| Formula | Space group | Method | Formation energy from the elements [eV/atom] |
|---|---|---|---|
| La₄ThO₅Te₃ | P4/nmm, #129 | r2SCAN meta-GGA | -3.21 |